Computed values

Calculations on Li4SiO4 (C2) with r2SCAN yield a formation energy per atom of -2.50 eV/atom. As measured, Li4SiO4 (P21/m) has a formation enthalpy of -552.5 kcal/mol (298 K, crystalline, from the elements).

With r2SCAN+U, we obtain for AuF₅Ni (P4/mmm) a formation energy per atom of -1.57 eV/atom.

With r2SCAN, we obtain for Ni3Os5 (P-6m2) a formation energy per atom of 0.15 eV/atom.

With r2SCAN, we obtain for BCu₃O₃ (R3̄c) a formation energy per atom of -1.18 eV/atom.

Calculations on GeNiPa (Pnma) with r2SCAN yield a formation energy per atom of -0.61 eV/atom.

Calculations on MnPtSe₃ (C2/m) with r2SCAN+rVV10 yield a formation energy per atom of -0.44 eV/atom.

Calculations on rocksalt MnO (Fm3̄m) with r2SCAN+rVV10 yield a formation energy per atom of -1.92 eV/atom. Experiment gives it a formation enthalpy of -385.1 kJ/mol (cubic, 298 K).

Calculations on BO₄P (Cc) with HSE06 yield a formation energy per atom of -2.41 eV/atom.

Calculations on BaNaO₄V (P3m1) with r2SCAN yield a formation energy per atom of -2.82 eV/atom.

With r2SCAN, we obtain for B₂Ta₂Zn (I4/mmm) (spin polarisation off) a formation energy per atom of 0.28 eV/atom.

Calculations on LaIrSi (P4/nmm) with PBE yield a formation energy per atom of -0.93 eV/atom.

Calculations on C15 Co₂Y with PBE yield a formation energy per atom of -0.19 eV/atom.

With vdW-DF3-opt2, we obtain for BiInSe3 (R3m) a formation energy per atom of -0.43 eV/atom.

Calculations on YSc2SbO4 (P4/mmm) with PBE yield a formation energy per atom of -2.81 eV/atom.

Calculations on CrLiMnSe₂ (P4̄m2) with r2SCAN yield a formation energy per atom of -0.87 eV/atom.

With r2SCAN, we obtain for Li3Cd (Pm-3m) a formation energy per atom of -0.15 eV/atom.

With PBE, we obtain for TaBe3B2 (P6/mmm) a formation energy per atom of -0.13 eV/atom.

Calculations on TaCCl4F4 (P1) with r2SCAN+rVV10 yield a formation energy per atom of -1.96 eV/atom.

With PBE, we obtain for TaIrSi (Pnma) a formation energy per atom of -0.81 eV/atom.

Calculations on Fe₂La₃O₁₂Ti₂ (R3) with r2SCAN yield a formation energy per atom of -2.96 eV/atom.

With r2SCAN+rVV10, we obtain for AcBiO₃ (P4/nmm) a formation energy per atom of -2.48 eV/atom.

With r2SCAN+U, we obtain for CaDyO₆V₂ (P1̄) a formation energy per atom of -3.14 eV/atom.

With r2SCAN, we obtain for ordered TlIn₀.₅Ga₀.₅Te₂ (I4̄2m) a formation energy per atom of -0.47 eV/atom.

With r2SCAN, we obtain for YTcN3 (R3c) a formation energy per atom of -0.70 eV/atom.

With r2SCAN+U+rVV10, we obtain for Cl₃LiV (P6₃/mmc) a formation energy per atom of -1.65 eV/atom.

With HSE06, we obtain for BLiO₃Zn (P1) a formation energy per atom of -2.15 eV/atom.

With r2SCAN+U+rVV10, we obtain for MnO₃Sc (P1̄) a formation energy per atom of -2.93 eV/atom.

Calculations on Cu2ZnPdO4 (C2/c) with r2SCAN yield a formation energy per atom of -0.89 eV/atom.

With r2SCAN, we obtain for Ge₃O₁₀Ti₂ (Cm) a formation energy per atom of -2.40 eV/atom.

With r2SCAN, we obtain for Ni₂Si (P6̄2m) (spin polarisation off) a formation energy per atom of -0.53 eV/atom. As measured, Ni2Si (anti-PbCl2 type, low-temperature form, Pnma) has a formation enthalpy of -132 kJ/mol (298 K).

Calculations on BiFe₂LaO₆ (R3) with r2SCAN+rVV10 yield a formation energy per atom of -2.19 eV/atom.

Calculations on CoLi₂O₆Te (P1) with r2SCAN+U yield a formation energy per atom of -1.51 eV/atom.